O vacancy near the amorphous Al₂O₃/amorphous SiO₂ interface, site with 1 Al and 1 Si neighbors in amorphous Al₂O₃, 0.6 Å away from interface 1 by HSE06 (remark: one site in one model; a metastable level; a lower structure may be missing; this method missed its lab check; includes rebonding) → vertical CTL (+1 → +2) referenced to the VBM of a-Al₂O₃ 0.35 eV, lattice relaxation energy following the vertical +1 → +2 transition 2.93 eV, mass-weighted displacement ΔQ between charge states +2 and +1 9.6 amu^½ Å